DFT results

CsGaO2 [P212121]; GGA-PBEsol; E<sub>form</sub>: -1.8 eV per atom
monoclinic MnV<sub>5</sub>O<sub>6</sub> [#12]; PBE+U; E<sub>form</sub>: -2.1 eV per atom
La2CuSbS5 [Ima2]; r²SCAN+rVV10; E<sub>form</sub>: -1.4 eV per atom
orthorhombic Na<sub>4</sub>AgVCl<sub>8</sub> [#65]; r²SCAN+rVV10; E<sub>form</sub>: -1.8 eV per atom
Hg2SnF6 [C2/m]; GGA-PBE; E<sub>form</sub>: -1.9 eV per atom
orthorhombic ZrFe<sub>3</sub>Co<sub>2</sub> [#44]; r2SCAN meta-GGA; E<sub>form</sub>: -0.2 eV per atom
rhombohedral NaNiSe<sub>2</sub> [#166]; r²SCAN+rVV10; E<sub>form</sub>: -0.7 eV per atom
cerium cobalt phosphide (CeCo5P3) [Cmcm, no. 63]; r2SCAN meta-GGA; E<sub>form</sub>: -0.7 eV per atom
tetragonal Mg<sub>2</sub>AlCSb [#123]; r2SCAN meta-GGA; E<sub>form</sub>: -0.1 eV per atom
triclinic K<sub>4</sub>NaAl<sub>5</sub>Te<sub>10</sub> [#1]; HSEsol; E<sub>form</sub>: -0.9 eV per atom
tetragonal SrMnCuGe<sub>2</sub> [#119]; r2SCAN meta-GGA; E<sub>form</sub>: -0.5 eV per atom
Ce3Sb [Pm-3m]; GGA-PBE; E<sub>form</sub>: -0.6 eV per atom
TlYSe2 [R-3m]; HSEsol; E<sub>form</sub>: -1.6 eV per atom
I [Im-3m]; GGA-PBE; E<sub>form</sub>: 0.1 eV per atom
monoclinic Tl<sub>4</sub>TiS<sub>4</sub> [#9]; GGA-PBE; E<sub>form</sub>: -0.7 eV per atom
rhombohedral LuAsO<sub>3</sub> [#160]; r²SCAN+rVV10; E<sub>form</sub>: -2.6 eV per atom
tetragonal Li<sub>2</sub>TiAg<sub>3</sub> [#129]; r2SCAN meta-GGA; E<sub>form</sub>: -0.1 eV per atom
tetragonal Ta<sub>2</sub>Si [#140], no spin; GGA-PBE; E<sub>form</sub>: -0.6 eV per atom [experiment: Ta2Si (I4/mcm): formation enthalpy -125.5 kJ/mol, or -0.43364 eV/atom (298 K)]
tetragonal Ti<sub>5</sub>In<sub>3</sub> [#123]; r2SCAN meta-GGA; E<sub>form</sub>: -0.2 eV per atom
Li2BeOF2 [R3m]; PBE0; E<sub>form</sub>: -2.9 eV per atom
rhombohedral CuScS<sub>2</sub> [#166]; r²SCAN+rVV10; E<sub>form</sub>: -1.4 eV per atom
monoclinic Ba<sub>2</sub>SrPb<sub>2</sub>O<sub>7</sub> [#8]; r2SCAN meta-GGA; E<sub>form</sub>: -2.1 eV per atom
tetragonal CeNi<sub>2</sub>B<sub>2</sub> [#139]; r2SCAN meta-GGA; E<sub>form</sub>: -0.4 eV per atom
hexagonal Au<sub>2</sub>In<sub>2</sub>Sn [#194]; r2SCAN meta-GGA; E<sub>form</sub>: -0.2 eV per atom